| formula | symmetry | method | remark | mixing enthalpy with respect to Pnma BaInP and Pnma BaInAs [meV atom⁻¹] |
|---|---|---|---|---|
| ordered BaInAs$_{0.75}$P$_{0.25}$ | Pm, #6 | DFT (LDA) | doubtful: it includes the strain energy of another functional's geometry | 1.015 |
| ordered BaInAs$_{0.5}$P$_{0.5}$ | Pmn2$_{1}$, #31 | DFT (LDA) | doubtful: it includes the strain energy of another functional's geometry | 1.683 |